Calculated properties

Formula & Symmetry & Case & Functional & Softest optical mode frequency at q = 0 (negative if unstable) [cm^-1] \\
\hline
In2GaPSb2 & I-4m2 & -2% uniaxial strain along [001] & r²SCAN & 48.19 \\